Simulation summary

compound; space group; case; functional; remark; binding energy of one added Cl atom [eV]
Mg1 N3 Zr2; Pnma; Cl in an interstitial position; r2SCAN; with the framework broken; -4.97
Ni7 Pd1 Si8; P-1; Cl in an interstitial position; r2SCAN; with the framework broken; -4.36